Simulation summary

crystal	system	functional	remark	Morse-estimated fundamental ν_01 [1/cm]
low-cristobalite SiO₂(101) (single-silanol coverage: 4.9 nm⁻²)	band of the O-H stretch of hydrogen-bonded OH bonded to Si (mixed with the O-H stretch of weakly hydrogen-bonded OH bonded to Hf and Si; the lower in wavenumber of 2 such; one mode per cell) at the reacting site after the step O-HfCl3* + HCOOH → O-HfCl2(O2CH)* + HCl (earlier: HfCl4 binds at O-H and loses Cl as HCl), cell area 1.6 nm²	r²SCAN+rVV10	such values missed their lab check in r2SCAN+rVV10; the product may have lower forms; rough for a hydrogen-bonded group	3400
amorphous InGaZnO4 with 6.9 OH per nm²	band of the O-H stretch of weakly hydrogen-bonded OH bonded to Ga (one mode per cell) at the reacting site before the step O-H* + SiMe3(NMe2) → O-SiMe3* + HNMe2, 1.2 nm² cell	r²SCAN+rVV10	such values missed their lab check in r2SCAN+rVV10; one small patch, and a learned potential made the glass; rough for a hydrogen-bonded group	3491
β-Si₃N₄(0001) with NH₂ and NH coverages of 6.0 and 6.0 nm⁻²	band of the N-H stretch of hydrogen-bonded NH2 bonded to Si (the lower in wavenumber of 2 such; one mode per cell) at the reacting site after the step N-Hf(NH2)(NMe2)2* + NH3 → N-Hf(NH2)2(NMe2)* + HNMe2 (earlier: Hf(NMe2)4 binds at N-H and loses NMe2 as HNMe2, then NH3 replaces the grafted group's NMe2 with NH2, releasing HNMe2), cell area 1.5 nm²	r²SCAN+rVV10	such values missed their lab check in r2SCAN+rVV10; the product may have lower forms; rough for a hydrogen-bonded group	3181
surface-hydroxylated α-Al₂O₃(0001) with bridge-bonded OH at an areal density of 15.3 nm⁻²	band of the O-H stretch of hydrogen-bonded OH bonded to two Al (3 modes per cell) at the reacting site after the step O-H* + SiCl4 → O-SiCl3* + HCl, cell area 1.4 nm²	r²SCAN+rVV10	such values missed their lab check in r2SCAN+rVV10; the product may have lower forms; rough for a hydrogen-bonded group	3590